Relaxed structures from a DFT study of a Si vacancy near the interface of HfO2/SiO2 on Si(110)

They can include metastable forms and reference structures, such as a clean host or a free molecule. Learned potentials proposed many of the starting structures, and made any amorphous part.

A periodic cell (H4Hf34O130Si121), relaxed in HSE06:
289
Lattice="10.8885 0 0 0 11.549 0 -0.6497 0.8591 35.8661" pbc="T T T"
O 10.872 0.159 0.08
Si 2.363 5.836 0.226
Si 8.029 5.957 0.292
Si 6.704 7.916 0.253
Si 7.846 10.01 0.331
Si 6.76 3.932 0.379
Si 1.155 7.913 0.356
Si 2.587 9.827 0.351
Si 6.459 0.348 0.507
Si 2.582 2.112 0.507
Si 1.08 3.896 0.549
Si 8.084 1.998 0.635
Si 1.324 0.167 1.034
Si 3.904 5.944 2.094
Si 5.327 7.844 2.179
Si 5.362 4.08 2.275
Si 9.322 5.934 2.284
Si 10.683 7.981 2.294
Si 3.947 9.732 2.255
Si 9.204 9.918 2.278
Si 5.162 0.187 2.396
Si 3.97 2.201 2.362
Si 9.396 1.872 2.517
Si 10.65 3.9 2.451
Si 1.203 0.211 3.659
Si 2.546 5.973 4.092
Si 2.527 9.819 4.123
Si 2.525 2.123 4.182
Si 6.642 4.075 4.224
Si 8.009 5.973 4.217
Si 6.6 7.848 4.152
Si 1.171 7.902 4.187
Si 7.927 9.796 4.212
Si 6.586 0.175 4.253
Si 7.93 2.1 4.284
Si 1.191 4.053 4.273
Si 10.742 0.188 5.779
Si 5.225 0.183 6.138
Si 3.88 2.109 6.106
Si 9.364 2.092 6.136
Si 5.234 4.04 6.099
Si 3.869 5.964 6.069
Si 9.361 5.971 6.127
Si 5.222 7.882 6.054
Si 10.718 7.892 6.119
Si 3.87 9.815 6.079
Si 9.36 9.824 6.071
Si 10.707 4.04 6.185
Si 1.18 11.73 7.794
Si 6.607 0.191 8.032
Si 2.532 2.107 8.018
Si 6.613 4.026 8.009
Si 2.543 5.952 8.04
Si 7.954 5.971 8
Si 1.2 7.894 8.029
Si 6.587 7.892 7.969
Si 2.542 9.82 8.014
Si 7.968 9.813 7.998
Si 7.99 2.105 8.062
Si 1.182 4.032 8.107
Si 10.684 11.72 9.713
Si 9.38 5.982 9.866
Si -0.171 7.905 9.93
Si 5.226 7.884 9.9
Si 9.332 9.814 9.914
Si 5.241 11.741 9.941
Si 3.858 2.118 9.97
Si 9.383 2.102 9.97
Si 5.282 4.007 9.952
Si 10.697 4.058 10.033
Si 3.899 5.922 9.989
Si 3.876 9.821 9.979
Si 1.094 11.723 11.643
Si 6.681 7.872 11.732
Si 2.346 2.155 11.806
Si 6.826 4.001 11.755
Si 8.055 5.981 11.755
Si 1.217 7.853 11.836
Si 6.636 11.755 11.817
Si 8.082 2.037 11.936
Si 2.488 9.834 11.915
Si 8.011 9.818 11.879
Si 2.53 5.93 11.951
Si 1.008 4.06 12.088
Si 5.35 4.078 13.488
Si 5.123 0.411 13.574
Si 3.81 2.325 13.565
Si 5.37 7.999 13.639
Si -0.159 11.706 13.616
Si -0.111 7.771 13.741
Si 4.063 9.899 13.696
Si 4.06 5.99 13.765
Si 9.251 5.981 13.758
Si 9.463 9.682 13.78
Si 9.198 1.886 14.064
Si 10.417 3.981 14.113
O 1.195 11.871 14.598
H 5.853 0.634 14.824
H 8.266 6.193 14.856
O 6.332 8.353 14.923
O 3.272 2.773 15.093
O 5.616 3.934 15.156
O 0.781 7.79 15.155
O 8.723 9.35 15.224
O 3.503 5.462 15.257
O 3.821 9.654 15.321
O 8.244 1.458 15.368
O 0.202 4.218 15.629
Si 4.097 4.017 15.812
Si 7.257 9.234 15.904
O 6.843 10.793 16.12
Si 1.239 11.539 16.168
O 0.408 10.16 16.307
Si 0.877 8.628 16.523
Si 7.628 0.586 16.614
Si 3.41 9.885 16.844
O 2.687 11.336 16.84
O 0.531 1.148 16.982
Si -0.155 4.484 17.171
O 2.367 8.674 17.151
O 7.179 8.482 17.318
O 4.043 3.906 17.403
O 9.377 5.36 17.353
O 6.56 1.436 17.516
O 8.804 11.66 17.624
O -0.099 8.062 17.651
O 10.427 3.147 18.018
O 1.032 5.251 17.964
O 4.478 9.898 18.06
Si 0.502 1.918 18.376
O 7.048 5.894 18.646
Si 8.636 5.752 18.71
O 1.949 2.317 18.999
Si 6.536 1.822 19.097
O 8.98 7.33 19.154
Hf 6.862 7.948 19.158
Si 10.476 8.013 19.212
O 7.312 3.193 19.34
Hf 3.665 3.719 19.328
Hf 9.138 11.148 19.481
O -0.076 1.002 19.618
Si 1.242 5.543 19.565
Si 4.222 9.498 19.631
O 5.03 2.067 19.745
O 4.787 7.928 19.673
O 2.827 5.56 19.788
O 7.726 9.641 19.844
O 0.594 6.993 19.942
O 7.292 0.638 19.956
O 10.379 9.444 19.96
O 8.992 4.999 20.098
O 2.74 9.806 20.14
O 0.569 4.389 20.468
O 5.019 4.798 20.508
Hf 6.996 4.566 20.736
O 5.245 10.176 20.678
O 6.708 6.734 21.017
Hf 1.623 1.469 21.071
O 3.014 2.952 21.121
Hf 4.512 6.662 21.43
O 9.045 11.302 21.525
Hf 6.923 10.775 21.567
O 3.186 12.038 21.792
Hf 10.108 4.682 21.93
Hf 4.605 2.107 21.976
O 3.107 7.98 22.038
O 0.731 11.205 21.997
O 6.402 3.074 22.074
O 9.562 7.461 22.107
Hf 10.003 9.447 22.226
Hf 2.504 10.007 22.151
O 8.089 5.046 22.537
O 7.787 9.216 22.55
O 5.684 12.015 22.636
O 9.472 2.896 22.706
O 1.038 2.151 22.84
O 3.419 5.595 22.805
Hf 7.749 7.143 22.815
O 0.539 5.568 22.991
O 0.962 8.795 22.952
O 5.62 7.413 23.111
Hf 10.157 0.887 23.262
Hf 1.797 6.994 23.465
O 3.777 2.896 23.723
Hf 7.598 2.925 23.766
O 3.818 10.038 23.764
O 8.269 1.01 23.93
O 9.776 10.486 23.895
O 5.996 4.707 24.463
Hf 4.029 4.843 24.537
Hf 4.899 8.505 24.633
Hf 5.015 11.691 24.598
O 6.32 10.132 24.661
O 6.08 1.891 24.831
Hf 1.935 2.289 24.756
O 8.35 6.786 24.776
O 3.347 7.13 24.848
O 0.227 1.136 25.033
O 3.175 0.788 25.288
O 2.108 4.272 25.284
O 0.695 6.806 25.388
Hf 8.315 10.545 25.463
O 7.975 3.546 25.659
Hf 7.17 5.472 26.02
O 5.875 7.1 26.016
O 9.774 9.26 26.069
Hf 9.823 7.369 26.156
O 8.924 12.033 26.523
O 4.518 9.243 26.606
O 3.909 5.419 26.664
O 5.304 11.819 26.666
Hf 6.488 2.361 26.778
Hf 1.771 5.674 26.821
O 1.627 2.049 26.916
O 7.392 9.836 27.115
Hf -0.064 12.076 27.099
O 4.452 2.561 27.254
O 8.611 6.145 27.342
Hf 3.284 0.808 27.442
O 6.254 4.298 27.414
O 1.764 10.838 27.407
Hf 4.46 7.346 27.471
O 0.171 4.683 27.608
O 2.45 7.545 27.634
Hf 5.731 10.204 27.928
O -0.118 7.44 28.024
Hf 1.135 9.055 28.323
Hf 4.434 4.201 28.447
O -0.392 1.775 28.524
O 2.491 4.555 28.488
O 6.926 1.701 28.56
O -0.418 10.52 28.615
Hf 1.072 3.057 28.741
Hf 9.781 5.674 29.004
O 4.919 6.082 29.044
O 5.326 8.517 28.954
O 4.327 11.448 29.04
O 2.657 1.829 29.303
O 8.109 11.327 29.728
O 8.291 4.593 29.77
Si 7.367 1.184 30.013
Si 9.572 10.692 29.965
O 1.784 8.988 30.124
O 0.223 4.354 30.167
O 4.714 3.308 30.343
O 9.285 9.209 30.429
Hf 4.139 1.147 30.626
O 9.732 6.756 30.659
Hf 5.369 7.246 30.653
O 8.374 2.183 30.767
O 6.06 0.924 30.916
O 7.235 7.597 31.012
Si 8.203 3.752 31.138
O -0.489 11.517 31.079
Si 8.795 7.92 31.233
O 4.029 8.427 31.431
Si 2.437 8.53 31.549
O 0.475 2.346 31.695
Si 0.086 3.926 31.741
Si 5.211 4.064 31.743
O 4.856 5.612 31.722
O 6.808 3.927 31.926
O 1.831 7.089 31.967
O 9.427 4.12 32.156
O 3.392 11.784 32.201
Si -0.126 0.954 32.291
O 1.146 4.693 32.684
O 2.046 9.562 32.718
O 4.418 3.131 32.834
O 8.958 8.302 32.795
Si 1.314 6.223 33.215
Si 2.379 11.055 33.23
O 0.997 11.872 33.238
O 9.539 1.232 33.288
O -0.161 6.635 33.686
Si 9.588 7.671 34.114
Si 4.329 3.039 34.461
O 2.271 6.418 34.526
Si 9.067 1.117 34.814
O 2.791 10.944 34.807
O 2.783 2.995 34.944
O 8.459 6.854 34.923
H 5.147 8.735 34.933
O 8.164 11.315 34.93
O 5.028 1.669 34.978
O 5.094 4.371 34.999
O -0.625 8.839 35.009
O 8.259 2.491 35.108
H -0.479 4.583 35.25

A periodic cell (H4Hf34O130Si121), relaxed in HSE06:
289
Lattice="10.8885 0 0 0 11.549 0 -0.6497 0.8591 35.8661" pbc="T T T"
Si 2.431 5.722 0.195
Si 6.724 7.871 0.228
Si 2.529 9.736 0.194
Si 8.027 5.868 0.314
Si 1.211 7.752 0.324
Si 7.981 9.904 0.283
Si 0.876 11.405 0.35
Si 2.446 1.887 0.473
Si 1.113 3.816 0.544
Si 6.862 3.779 0.513
Si 6.614 0.257 0.551
Si 8.34 1.842 0.822
O 10.783 10.871 1.647
Si 3.954 5.939 2.086
Si 5.286 7.923 2.139
Si 9.549 9.789 2.055
Si 3.825 9.822 2.188
Si 5.319 3.998 2.306
Si 9.331 5.881 2.292
Si 10.755 7.772 2.271
Si 5.193 0.184 2.373
Si 3.857 2.107 2.358
Si 10.731 3.989 2.485
Si 9.747 1.896 2.78
Si 0.852 0.545 4.047
Si 2.322 10.036 4.037
Si 2.621 6.09 4.109
Si 6.679 7.992 4.066
Si 8.144 9.911 4.067
Si 6.669 0.209 4.211
Si 6.649 4.077 4.235
Si 7.977 6.019 4.192
Si 1.183 7.975 4.185
Si 8.011 2.147 4.333
Si 2.489 2.235 4.256
Si 1.239 4.21 4.317
Si 5.249 8.038 5.977
Si 3.799 9.947 5.983
Si 5.262 0.242 6.096
Si 10.668 0.294 6.116
Si 3.91 2.175 6.128
Si 5.265 4.105 6.124
Si 9.333 6.046 6.117
Si 3.951 6.068 6.061
Si 10.72 7.953 6.117
Si 9.355 9.882 6.097
Si 10.707 4.131 6.208
Si 9.319 2.206 6.271
Si 1.209 0.26 7.967
Si 6.595 0.261 8.036
Si 2.558 2.19 8.048
Si 2.583 6.039 8.028
Si 7.933 6.067 7.999
Si 1.21 7.962 8.024
Si 6.552 7.992 7.955
Si 2.558 9.888 8.001
Si 7.954 9.879 8.012
Si 1.206 4.122 8.113
Si 6.594 4.123 8.061
Si 7.942 2.204 8.154
Si 10.675 0.24 9.816
Si 5.236 0.257 9.949
Si 9.375 6.062 9.863
Si -0.161 7.974 9.929
Si 5.222 7.952 9.906
Si 9.33 9.874 9.928
Si 3.866 2.194 10.003
Si 9.383 2.18 10.02
Si 5.27 4.092 9.997
Si 10.702 4.138 10.036
Si 3.889 5.999 10.011
Si 3.876 9.884 9.981
Si 6.677 7.929 11.738
Si 1.094 11.785 11.714
Si 2.34 2.223 11.828
Si 6.829 4.071 11.784
Si 8.061 6.046 11.764
Si 1.212 7.92 11.843
Si 6.639 11.814 11.822
Si 2.491 9.895 11.925
Si 8.01 9.872 11.894
Si 8.078 2.102 11.975
Si 2.518 5.996 11.967
Si 0.999 4.127 12.1
Si 5.349 4.144 13.511
Si 5.125 0.471 13.579
Si 3.812 2.387 13.578
Si 5.358 8.046 13.643
Si -0.111 7.818 13.747
Si 4.068 9.958 13.707
Si -0.16 11.747 13.668
Si 4.045 6.046 13.781
Si 9.252 6.031 13.769
Si 9.458 9.724 13.801
Si 9.193 1.929 14.097
Si 10.413 4.026 14.126
O 1.198 11.884 14.647
H 5.858 0.706 14.826
H 8.264 6.251 14.862
O 6.324 8.373 14.931
O 3.272 2.826 15.106
O 5.611 4 15.179
O 0.793 7.821 15.153
O 8.717 9.37 15.239
O 3.491 5.518 15.275
O 3.82 9.724 15.333
O 8.235 1.494 15.395
O 0.214 4.249 15.636
Si 4.089 4.073 15.828
Si 7.248 9.254 15.91
O 6.829 10.813 16.11
Si 1.227 11.545 16.214
O 0.401 10.163 16.35
Si 0.887 8.633 16.534
Si 7.611 0.601 16.62
Si 3.411 9.91 16.862
O 2.669 11.351 16.901
O 0.494 1.151 17.009
O 2.383 8.681 17.148
Si -0.149 4.503 17.179
O 7.17 8.502 17.325
O 4.029 3.946 17.419
O 9.382 5.377 17.353
O 6.535 1.435 17.523
O 8.782 11.663 17.632
O -0.08 8.041 17.657
O 10.418 3.168 18.023
O 1.04 5.258 17.979
O 4.485 9.908 18.074
Si 0.477 1.932 18.395
O 7.042 5.894 18.635
Si 8.63 5.754 18.708
O 1.932 2.314 19.006
Si 6.52 1.812 19.105
O 8.974 7.331 19.151
Hf 6.85 7.942 19.156
Si 10.472 8.008 19.213
O 7.305 3.178 19.344
Hf 3.648 3.713 19.336
Hf 9.123 11.143 19.484
O -0.104 1.018 19.636
Si 1.237 5.546 19.582
Si 4.215 9.485 19.636
O 5.012 2.06 19.746
O 4.774 7.914 19.663
O 2.821 5.563 19.819
O 7.716 9.633 19.853
O 7.272 0.625 19.963
O 0.584 6.993 19.959
O 10.371 9.442 19.955
O 8.981 4.994 20.093
O 2.731 9.792 20.138
O 0.559 4.383 20.468
O 5.011 4.782 20.502
Hf 6.986 4.554 20.732
O 5.234 10.148 20.696
O 6.694 6.722 21.009
Hf 1.612 1.453 21.073
O 3 2.938 21.128
Hf 4.491 6.641 21.418
O 9.034 11.287 21.528
Hf 6.914 10.758 21.575
O 3.175 12.02 21.795
Hf 10.092 4.663 21.926
Hf 4.592 2.09 21.976
O 3.093 7.96 22.033
O 0.721 11.185 21.992
O 6.388 3.058 22.067
O 9.549 7.444 22.105
Hf 2.491 9.987 22.149
Hf 9.994 9.428 22.224
O 8.074 5.029 22.528
O 7.78 9.2 22.559
O 5.67 11.996 22.633
O 9.453 2.879 22.704
O 1.019 2.135 22.834
O 3.404 5.571 22.796
Hf 7.732 7.125 22.809
O 0.95 8.774 22.95
O 0.523 5.546 22.988
O 5.606 7.384 23.108
Hf 10.137 0.867 23.252
Hf 1.785 6.968 23.458
O 3.762 2.874 23.72
Hf 7.578 2.9 23.759
O 3.802 10.007 23.765
O 8.247 0.985 23.912
O 9.77 10.467 23.893
O 5.981 4.67 24.456
Hf 4.015 4.821 24.531
Hf 4.88 8.471 24.63
Hf 5.001 11.659 24.588
Hf 1.921 2.264 24.746
O 6.301 10.096 24.653
O 6.061 1.862 24.825
O 8.327 6.744 24.765
O 3.336 7.091 24.841
O 0.212 1.113 25.023
O 3.162 0.76 25.271
O 2.094 4.243 25.272
O 0.687 6.769 25.375
Hf 8.3 10.497 25.45
O 7.958 3.512 25.657
Hf 7.148 5.433 26.016
O 5.857 7.061 26.012
O 9.759 9.206 26.045
Hf 9.807 7.317 26.132
O 8.914 11.984 26.504
O 4.499 9.195 26.605
O 3.897 5.372 26.665
O 5.289 11.775 26.652
Hf 6.471 2.329 26.769
Hf 1.754 5.629 26.814
O 1.617 2.015 26.903
O 7.38 9.788 27.102
Hf -0.074 12.034 27.075
O 4.442 2.52 27.257
O 8.593 6.104 27.327
Hf 3.272 0.767 27.421
O 6.234 4.262 27.418
O 1.748 10.801 27.379
Hf 4.448 7.296 27.471
O 0.155 4.629 27.587
O 2.44 7.498 27.608
Hf 5.717 10.153 27.915
O -0.127 7.383 27.998
Hf 1.121 9.003 28.273
O 6.919 1.648 28.54
O -0.401 1.721 28.51
Hf 4.415 4.152 28.463
O 2.476 4.511 28.485
O -0.441 10.447 28.574
Hf 1.058 3.009 28.731
Hf 9.765 5.633 28.984
O 5.32 8.468 28.951
O 4.315 11.396 29.014
O 4.89 6.034 29.057
O 2.659 1.791 29.277
O 8.114 11.277 29.708
O 8.276 4.552 29.759
Si 9.573 10.635 29.934
Si 7.371 1.133 29.989
O 0.217 4.345 30.134
O 1.77 8.906 30.067
O 4.688 3.263 30.384
O 9.288 9.175 30.462
Hf 4.146 1.101 30.587
O 9.709 6.714 30.636
O 8.379 2.138 30.731
Hf 5.355 7.195 30.66
O 6.065 0.872 30.892
O 7.218 7.572 31.009
O -0.447 11.471 31.01
Si 8.201 3.701 31.121
Si 8.782 7.873 31.236
O 3.995 8.368 31.421
Si 2.401 8.463 31.502
O 0.499 2.313 31.583
Si 0.092 3.889 31.697
O 4.874 5.561 31.748
Si 5.213 4.008 31.787
O 6.816 3.861 31.929
O 1.8 7.027 31.941
O 9.438 4.063 32.13
O 3.395 11.718 32.138
Si -0.107 0.932 32.2
O 1.964 9.527 32.624
O 1.163 4.616 32.655
O 8.954 8.204 32.807
O 4.456 3.094 32.919
Si 2.367 10.997 33.146
O 9.537 1.238 33.17
Si 1.322 6.145 33.195
O 1.012 11.874 33.182
O -0.156 6.532 33.682
Si 9.581 7.555 34.119
Si 4.404 2.912 34.544
O 2.313 6.32 34.481
Si 9.277 1.024 34.749
O 2.814 10.833 34.703
O 8.438 6.747 34.922
H 5.219 8.696 34.871
O 8.3 11.264 34.889
O 5.199 1.572 35.007
O 2.852 2.784 35.031
O -0.624 8.707 35.026
O 5.197 4.203 35.136
O 8.545 2.376 35.297
H -0.516 4.59 35.294

A periodic cell (H4Hf34O130Si121, charge -1, net moment 1 μB), relaxed in HSE06:
289
Lattice="10.8885 0 0 0 11.549 0 -0.6497 0.8591 35.8661" pbc="T T T"
O 0.02 0.16 0.039
Si 2.374 5.83 0.237
Si 8.035 5.959 0.312
Si 6.717 7.923 0.256
Si 2.599 9.82 0.346
Si 6.817 3.909 0.418
Si 1.171 7.9 0.368
Si 7.887 9.996 0.364
Si 2.606 2.103 0.513
Si 6.523 0.353 0.566
Si 1.097 3.892 0.575
Si 8.173 1.992 0.731
Si 1.347 0.152 1.01
Si 3.92 5.95 2.101
Si 5.332 7.859 2.183
Si 5.369 4.08 2.281
Si 9.342 5.935 2.286
Si 10.682 7.921 2.294
Si 3.941 9.742 2.26
Si 9.281 9.845 2.28
Si 5.17 0.189 2.409
Si 3.974 2.199 2.378
Si 10.622 3.942 2.455
Si 9.579 1.836 2.585
Si 1.059 0.264 3.572
Si 2.555 5.992 4.1
Si 2.466 9.886 4.093
Si 6.624 0.187 4.242
Si 2.47 2.12 4.156
Si 7.969 2.12 4.238
Si 6.651 4.066 4.228
Si 8.004 5.976 4.209
Si 1.182 7.917 4.179
Si 6.608 7.86 4.157
Si 7.949 9.792 4.189
Si 1.189 4.085 4.259
Si 10.725 0.198 5.779
Si 5.21 7.899 6.044
Si 3.848 9.831 6.042
Si 5.227 0.187 6.111
Si 3.855 2.101 6.074
Si 9.35 2.103 6.13
Si 5.22 4.035 6.086
Si 3.875 5.97 6.07
Si 9.358 5.978 6.119
Si 10.716 7.9 6.106
Si 9.353 9.83 6.069
Si 10.704 4.046 6.175
Si 1.165 0.186 7.79
Si 6.595 0.198 8.018
Si 2.525 2.107 8.004
Si 6.598 4.028 7.999
Si 2.538 5.958 8.034
Si 7.94 5.977 7.987
Si 1.196 7.902 8.018
Si 6.573 7.901 7.962
Si 2.537 9.83 7.995
Si 7.957 9.817 7.991
Si 7.979 2.113 8.055
Si 1.179 4.037 8.097
Si 10.677 11.724 9.712
Si 5.272 4.012 9.946
Si 9.369 5.986 9.854
Si -0.179 7.909 9.917
Si 5.216 7.889 9.895
Si 9.322 9.819 9.907
Si 5.234 11.746 9.931
Si 3.85 2.122 9.959
Si 9.373 2.106 9.963
Si 10.689 4.062 10.021
Si 3.89 5.927 9.985
Si 3.867 9.827 9.965
Si 1.085 11.728 11.641
Si 8.048 5.985 11.748
Si 6.671 7.875 11.729
Si 2.341 2.159 11.801
Si 6.816 4.005 11.751
Si 1.206 7.858 11.826
Si 6.627 11.759 11.809
Si 8.074 2.042 11.93
Si 2.52 5.934 11.946
Si 2.479 9.838 11.904
Si 8.002 9.822 11.871
Si 1 4.063 12.078
Si 5.344 4.082 13.487
Si 5.117 0.413 13.568
Si 3.804 2.328 13.561
Si 5.358 8.001 13.634
Si -0.167 11.705 13.613
Si -0.119 7.776 13.731
Si 4.051 9.903 13.684
Si 4.048 5.992 13.761
Si 9.245 5.983 13.75
Si 9.449 9.684 13.771
Si 9.19 1.887 14.055
Si 10.412 3.981 14.101
O 1.184 11.861 14.607
H 5.841 0.63 14.823
H 8.266 6.195 14.854
O 6.31 8.354 14.934
O 3.267 2.772 15.097
O 5.611 3.94 15.16
O 0.769 7.799 15.153
O 8.711 9.352 15.222
O 3.494 5.466 15.261
O 3.804 9.668 15.317
O 8.241 1.459 15.372
O 0.194 4.215 15.629
Si 4.09 4.02 15.807
Si 7.247 9.234 15.898
O 6.834 10.792 16.131
Si 1.226 11.536 16.174
O 0.392 10.161 16.334
Si 0.868 8.628 16.521
Si 7.621 0.588 16.609
Si 3.399 9.886 16.839
O 2.671 11.335 16.857
O 0.521 1.151 16.988
O 2.359 8.672 17.15
Si -0.162 4.482 17.166
O 7.175 8.483 17.319
O 4.036 3.909 17.404
O 9.371 5.36 17.357
O 6.555 1.436 17.518
O 8.794 11.663 17.63
O -0.1 8.05 17.654
O 10.419 3.151 18.025
O 1.023 5.248 17.966
O 4.469 9.895 18.058
Si 0.494 1.921 18.378
Si 8.63 5.751 18.712
O 7.042 5.892 18.651
O 1.942 2.318 19.002
Si 6.532 1.821 19.097
O 8.974 7.329 19.156
Hf 6.857 7.949 19.152
Si 10.471 8.009 19.212
O 7.308 3.191 19.345
Hf 3.659 3.717 19.323
Hf 9.134 11.147 19.479
O -0.082 1.005 19.624
Si 1.234 5.538 19.565
Si 4.216 9.496 19.627
O 5.026 2.066 19.746
O 4.782 7.926 19.675
O 2.819 5.556 19.79
O 7.721 9.641 19.846
O 0.584 6.987 19.948
O 7.287 0.638 19.959
O 10.375 9.441 19.961
O 8.986 4.999 20.101
O 2.735 9.803 20.142
O 0.563 4.384 20.471
O 5.013 4.798 20.506
Hf 6.989 4.565 20.736
O 5.239 10.176 20.674
O 6.701 6.732 21.021
Hf 1.618 1.47 21.073
O 3.01 2.95 21.123
Hf 4.508 6.66 21.43
O 9.04 11.299 21.527
Hf 6.917 10.773 21.565
O 3.181 12.036 21.792
Hf 10.102 4.682 21.93
Hf 4.6 2.106 21.977
O 3.102 7.978 22.038
O 0.727 11.202 21.998
O 6.396 3.074 22.076
O 9.557 7.459 22.112
Hf 9.998 9.446 22.227
Hf 2.5 10.005 22.152
O 8.082 5.043 22.538
O 7.783 9.214 22.55
O 5.679 12.011 22.636
O 9.468 2.897 22.708
O 1.035 2.148 22.843
O 3.416 5.592 22.806
Hf 7.742 7.141 22.817
O 0.536 5.565 22.99
O 0.957 8.792 22.953
O 5.615 7.413 23.115
Hf 10.152 0.885 23.264
Hf 1.795 6.99 23.465
O 3.773 2.894 23.724
Hf 7.593 2.926 23.767
O 3.814 10.034 23.767
O 8.266 1.013 23.929
O 9.771 10.485 23.896
O 5.992 4.703 24.466
Hf 4.025 4.842 24.542
Hf 4.895 8.502 24.64
Hf 5.012 11.688 24.601
O 6.316 10.128 24.663
O 6.076 1.888 24.83
Hf 1.932 2.285 24.761
O 8.344 6.777 24.775
O 3.345 7.127 24.846
O 0.224 1.133 25.034
O 3.174 0.785 25.288
O 2.106 4.269 25.285
O 0.695 6.798 25.385
Hf 8.311 10.537 25.468
O 7.97 3.544 25.661
Hf 7.165 5.468 26.027
O 5.871 7.097 26.02
O 9.765 9.245 26.064
Hf 9.822 7.356 26.154
O 8.927 12.024 26.521
O 4.515 9.24 26.612
O 3.907 5.415 26.666
O 5.303 11.816 26.667
Hf 6.479 2.358 26.78
Hf 1.77 5.669 26.827
O 1.625 2.046 26.919
O 7.386 9.833 27.117
Hf -0.063 12.074 27.103
O 4.448 2.56 27.256
O 8.61 6.138 27.34
Hf 3.283 0.806 27.45
O 6.25 4.294 27.42
O 1.762 10.836 27.406
Hf 4.458 7.341 27.48
O 0.173 4.675 27.608
O 2.45 7.539 27.631
Hf 5.726 10.2 27.939
O -0.116 7.431 28.016
Hf 1.129 9.05 28.322
O -0.396 1.775 28.523
Hf 4.432 4.194 28.464
O 2.491 4.548 28.492
O 6.924 1.695 28.557
O -0.42 10.516 28.615
Hf 1.069 3.052 28.755
Hf 9.781 5.668 29.012
O 5.329 8.51 28.957
O 4.325 11.445 29.04
O 4.914 6.076 29.051
O 2.658 1.825 29.303
O 8.107 11.319 29.718
O 8.295 4.579 29.759
Si 7.367 1.177 30.011
Si 9.569 10.686 29.969
O 1.78 8.966 30.113
O 0.227 4.359 30.167
O 4.708 3.303 30.357
O 9.281 9.203 30.426
Hf 4.14 1.145 30.639
O 9.721 6.755 30.652
Hf 5.365 7.235 30.669
O 8.375 2.176 30.759
O 6.061 0.913 30.911
O 7.23 7.596 31.015
Si 8.209 3.745 31.134
O -0.497 11.517 31.077
Si 8.791 7.919 31.245
O 4.02 8.422 31.423
Si 2.427 8.514 31.548
O 0.469 2.341 31.672
Si 0.092 3.923 31.745
O 4.856 5.601 31.729
Si 5.215 4.053 31.766
O 6.816 3.929 31.915
O 1.831 7.071 31.961
O 9.431 4.118 32.147
O 3.389 11.765 32.188
Si -0.134 0.954 32.295
O 1.156 4.682 32.68
O 2.022 9.559 32.693
O 8.962 8.299 32.8
O 4.455 3.107 32.857
Si 1.314 6.214 33.224
Si 2.375 11.042 33.228
O 1.002 11.876 33.224
O 9.53 1.242 33.282
O -0.171 6.62 33.658
Si 9.595 7.664 34.125
Si 4.39 3.027 34.5
O 2.273 6.418 34.522
Si 9.069 1.121 34.823
O 2.804 10.913 34.786
O 8.461 6.856 34.928
H 5.155 8.732 34.938
O 8.172 11.317 34.932
O 5.098 1.666 35.017
O 2.837 2.999 34.96
O 5.17 4.358 35.008
O -0.593 8.828 34.997
O 8.269 2.49 35.143
H -0.442 4.587 35.257
